InGaZnO4 in a low-density amorphous state at 5.53 g/cm³, O atom (bonded to 2 In and 1 Zn at 1.79 to 2.12 Å), quenched, defect-free, sample ID 3 by r²SCAN with semicore states (remark: such values missed their lab check; a learned potential made the glass) -> ¹⁷O C_Q 4.85 MHz